Calculated properties

| Formula | Symmetry | System | Theory | Computed direct band gap [eV] |
|---|---|---|---|---|
| SrCaPI | R3m | on the lattice of SrCaAsI | HSE12s | 2.669 |